Computed values

Formula; Space group; Theory; Result
tetragonal Al2IrO6; P42/mnm; r2SCAN; "chroma C* 12; lightness L* 74; redness a* -7; yellowness b* 10; share of sunlight that a flat surface absorbs 62 %; transmittance of daylight through a film 10 nm thick 40 %"
trigonal MgIr2O6; P321; r2SCAN; "chroma C* 6; lightness L* 59; redness a* 6; yellowness b* 0.0; least plasma energy over polarisations 0.78 eV; ratio of the second-greatest to the greatest of the three principal plasma energies 0.91"
rhombohedral Hf4CN3; R-3m; r2SCAN; "chroma C* 6; lightness L* 70; redness a* 1; yellowness b* 6; least plasma energy over polarisations 4.14 eV; ratio of the second-greatest to the greatest of the three principal plasma energies 0.84"